First-principles data

* Au3NiIn2 in P3m1: HSE06 (remark: doubtful: it includes the strain energy of another functional's geometry) formation energy per atom 0.03 eV/atom
* MgHgZn2Te4 in R3m: PBE0 calculated minimum direct energy gap 1.953 eV
* Mn5Pt in Cmmm, +1.12% shear strain between [001] and [100]: HSE06 (remark: doubtful: the result may have an error that comes from the set-up or the analysis) largest local spin magnetic moment μ_spin 3.990 μ_B
* Sr2Sc2O5 in P4/mmm, -3% uniaxial strain along [100], other dimensions held: SevenNet-0 (machine-learned potential) strain energy 5.971 meV/atom, uniaxial tensile stress (negative in compression) -4.245 GPa